{"formula": "In3Ti4", "sg": "No. 176", "xc": "DFT (PBEsol)", "DOS within ~0.4 eV of E_F [states/eV per atom]": 1.048, "Hill shear modulus [GPa]": 31.18, "modulus of elasticity (Hill average) [GPa]": 85.16, "second-order elastic constant C11 [GPa]": 159.9, "second-order elastic constant C12 [GPa]": 71.87, "second-order elastic constant C13 [GPa]": 78.80}
{"formula": "MnWTa2", "sg": "No. 225", "xc": "r2SCAN meta-GGA", "DOS within ~0.4 eV of E_F [states/eV per atom]": 0.634}
{"formula": "BaCuAg2In", "sg": "I4mm", "xc": "DFT (PBEsol)", "DOS within ~0.4 eV of E_F [states/eV per atom]": 0.497}
{"formula": "MoW2TaAs6", "sg": "No. 8", "case": "neutral Ta-on-W antisite (Ta_W) (6-fold site), simulation box of 30 atoms", "xc": "DFT (PBEsol)", "DOS within ~0.4 eV of E_F [states/eV per atom]": 0.417}
{"formula": "Au2RhSc", "sg": "No. 123", "case": "W substitutional on Sc (W_Sc), substituted fraction x = 1/8", "xc": "DFT-LDA", "DOS within ~0.4 eV of E_F [states/eV per atom]": 0.468}
{"formula": "T′-phase lanthanum cuprate", "xc": "r²SCAN+SOC", "DOS within ~0.4 eV of E_F [states/eV per atom]": 0.145}
{"formula": "Ti3Cu2Ga", "sg": "P4/mmm", "case": "Hg substituting for Ga, 1 in 4", "xc": "HSE06 hybrid DFT", "DOS within ~0.4 eV of E_F [states/eV per atom]": 0.791}
{"formula": "Sc4Ni2GaGe4", "sg": "C2/m", "xc": "HSE12s", "DOS within ~0.4 eV of E_F [states/eV per atom]": 0.298}
{"formula": "Zn3Sr", "sg": "No. 59", "xc": "HSE06 hybrid DFT", "DOS within ~0.4 eV of E_F [states/eV per atom]": 0.393}
{"formula": "Ag2Cu2Al", "sg": "P3m1", "case": "Au substituting for Cu (site 4 of 4), 25% Au", "xc": "HISS", "DOS within ~0.4 eV of E_F [states/eV per atom]": 0.221}
{"formula": "SnZn4Au3Ba2", "sg": "No. 21", "case": "neutral Zn-on-Au antisite (Zn_Au) (4-fold site), simulation box of 30 atoms", "xc": "r²SCAN+SOC", "DOS within ~0.4 eV of E_F [states/eV per atom]": 0.449}
{"formula": "RuV2Ti", "sg": "No. 216", "xc": "DFT (PBEsol)", "DOS within ~0.4 eV of E_F [states/eV per atom]": 1.136}
{"formula": "ordered Ba4RhAs0.5P0.5", "sg": "No. 2", "xc": "DFT (PBEsol)", "DOS within ~0.4 eV of E_F [states/eV per atom]": 0.707, "mixing enthalpy with respect to C2/m Ba4RhP and C2/m Ba4RhAs [meV per atom]": 0.569}
{"formula": "Al4Cu3Ru", "sg": "No. 123", "case": "In substitutional on Al (In_Al), substituted fraction x = 1/16", "xc": "rMS-RPBEl", "DOS within ~0.4 eV of E_F [states/eV per atom]": 0.338}
{"formula": "Ru7Zr4Ge6", "sg": "No. 229", "xc": "r2SCAN meta-GGA", "DOS within ~0.4 eV of E_F [states/eV per atom]": 0.503}
{"formula": "Zr6Bi2SbO6", "sg": "Fmmm", "xc": "r2SCAN meta-GGA", "DOS within ~0.4 eV of E_F [states/eV per atom]": 0.287, "mixing enthalpy with respect to I4/mmm Zr2BiO2 and I4/mmm Zr2SbO2 [meV per atom]": 0.971}
{"formula": "Sn2NiSrGe", "sg": "No. 107", "case": "neutral Ni-on-Ge antisite (Ni_Ge), simulation box of 25 atoms", "xc": "HSE06 hybrid DFT", "DOS within ~0.4 eV of E_F [states/eV per atom]": 0.325}
{"formula": "Y7Pt3", "sg": "P63mc", "xc": "r2SCAN meta-GGA", "DOS within ~0.4 eV of E_F [states/eV per atom]": 1.298}
{"formula": "Nb3Ti4", "sg": "No. 11", "case": "neutral Nb vacancy (V_Nb) (site 2 of 3), simulation box of 28 atoms", "xc": "AM05", "DOS within ~0.4 eV of E_F [states/eV per atom]": 1.508}
{"formula": "Hf4GeC2P", "sg": "P-6m2", "xc": "r²SCAN+SOC", "DOS within ~0.4 eV of E_F [states/eV per atom]": 0.299}
{"formula": "GaMnGe", "sg": "No. 129", "case": "Nb substitutional on Ge (Nb_Ge), substituted fraction x = 1/8", "xc": "r2SCAN meta-GGA", "DOS within ~0.4 eV of E_F [states/eV per atom]": 0.470, "spin polarization around the Fermi energy [%]": -23.48, "net μ_spin per cell [Bohr magnetons]": 24.3, "highest spin magnetic moment among all atomic sites [Bohr magnetons]": 3.510}
{"formula": "YZr5Zn6", "sg": "Immm", "xc": "HSE06 hybrid DFT", "DOS within ~0.4 eV of E_F [states/eV per atom]": 0.487}
{"formula": "CrTiC2", "sg": "No. 194", "xc": "vdW-DF3-opt1", "DOS within ~0.4 eV of E_F [states/eV per atom]": 0.240}
{"formula": "Mn2Ni3Ge", "sg": "R-3m", "case": "Sb substituting for Ge, 1 in 4", "xc": "HISS", "DOS within ~0.4 eV of E_F [states/eV per atom]": 0.255, "spin polarization around the Fermi energy [%]": -31.13, "net μ_spin per cell [Bohr magnetons]": 40.05, "highest spin magnetic moment among all atomic sites [Bohr magnetons]": 4.440}
{"formula": "Sn6CuAu7Pd2", "sg": "No. 6", "case": "Li substitutional on Au (Li_Au) (site 6 of 7), substituted fraction x = 1/14", "xc": "DFT (PBEsol)", "DOS within ~0.4 eV of E_F [states/eV per atom]": 0.354}
{"formula": "dihafnium sulfide", "sg": "No. 194", "case": "vanadium substitutional on Hf, substituted fraction x = 1/16", "xc": "DFT-LDA", "remark": "doubtful: the run may have ended in a false, metastable or unconverged electronic or spin state", "DOS within ~0.4 eV of E_F [states/eV per atom]": 0.607, "net μ_spin per cell [Bohr magnetons]": 0.007, "highest spin magnetic moment among all atomic sites [Bohr magnetons]": 0.001}
{"formula": "Co3V", "sg": "No. 221", "case": "As substitutional on vanadium (As_V), substituted fraction x = 1/8", "xc": "HSE06 hybrid DFT", "DOS within ~0.4 eV of E_F [states/eV per atom]": 0.328}
{"formula": "Ta2WVS8", "sg": "Imm2", "xc": "HSE06+D3(BJ)", "DOS within ~0.4 eV of E_F [states/eV per atom]": 0.397}
{"formula": "TaSc2MgN4", "sg": "No. 10", "case": "Mo substitutional on Ta (Mo_Ta), substituted fraction x = 1/4", "xc": "r²SCAN+SOC", "DOS within ~0.4 eV of E_F [states/eV per atom]": 0.166}
{"formula": "La6AsP2Se3", "sg": "C2/m", "case": "neutral He interstitial, 36-atom cell", "xc": "r2SCAN meta-GGA", "DOS within ~0.4 eV of E_F [states/eV per atom]": 0.382}
{"formula": "Ga4YLaCa2Si4", "sg": "No. 12", "xc": "HISS", "DOS within ~0.4 eV of E_F [states/eV per atom]": 0.283}
{"formula": "AlZn3Sr3", "sg": "No. 2", "xc": "r2SCAN meta-GGA", "DOS within ~0.4 eV of E_F [states/eV per atom]": 0.652}